Computed values

compound	symmetry	system	functional	remark	number of unpaired spins in charge state 0	number of unpaired spins in charge state -1	number of unpaired spins in charge state -2
monoclinic Cu$_{2}$SiS$_{3}$	-	sulfur-on-silicon antisite (S$_{Si}$)	r2SCAN with HSE06 band edges	further charges may be stable	0.00	1	0.00
cubic Y$_{3}$ScO$_{6}$	Ia-3, no. 206	yttrium-on-scandium antisite (Y$_{Sc}$)	r2SCAN with HSE06 band edges	Its formation energy is below zero at every Fermi level, so either the crystal takes up this defect in bulk, or a competing phase that would limit it isn't listed	0.00	1	0.00